Calculated properties

optB88-vdW gives Pb2GeSn (space group Pmm2, #25) a calculated band gap of 0.0 eV.
optB88-vdW predicts that MnScAsO (space group P4/nmm, #129) (ε_biax = +1% in the (001) plane) has a magnetic moment of 0.4 μB per atom.
HISS+SOC gives Pd3Ru (space group Pm-3m, #221) a density of states within about 0.2 eV of the Fermi level of 0.612 states/eV per atom and a mean Fermi velocity of 4.666 10⁵ m/s.
r2SCAN gives IrAgNiCo (space group Pmm2, #25) (remark: doubtful) a lowest optical phonon at the zone centre (negative if imaginary) of 82.03 cm⁻¹.
r2SCAN predicts that In4SSe5 (space group C2/m, #12) has a density of states within about 0.2 eV of the Fermi level of 0.067 states/eV per atom.
HSE06 gives Pd2WTi3 (space group Cmmm, #65) (remark: without LO-TO splitting) a highest zone-center phonon of 268 cm⁻¹.
G0W0+BSE gives beryllium hydride (space group I-42d, #122) (uniaxial strain ε = -1.2% along [100]) a binding energy of the lowest direct exciton of 0.866 eV, an energy of the lowest bright exciton of 8.003 eV and a refractive index at 589 nm with excitons of 1.798. Measurements on unstrained BeH2 (phase not stated) find a refractive index of 1.648 (at 589 nm).
PBEsol predicts that BaCaMo4O8 (space group Amm2) (+3.6% uniaxial strain along [001]) has a calculated band gap of 0.0 eV.